cubic AlP, applied [110]–[001] shear of +2.25%; DFT-r2SCAN; hole mass (harmonic mean over directions) 0.384 m_e; energy relative to the unstrained cell 2.189 meV/atom; shear stress 1.522 GPa
O2-LiCoO2 (P63mc), -2.25% biaxial strain in the (0001) plane, other dimensions held; DFT-PBEsol; lowest optical phonon at the zone centre (negative if imaginary) 79.55 cm⁻¹